Calculated properties

formula	space group	functional	remark	electron effective mass m* [mₑ]
Rb2Ag2ThO4	C2/m	PBEsol	-	0.59
rhombohedral BSiAsN4	R3	MS0	-	0.72
monoclinic ordered GaAlTe1.5S1.5	Cm	r2SCAN+D3(BJ)	doubtful	0.40
Rb2Ag2TiSe4	C222	BEEF-vdW	doubtful	1.80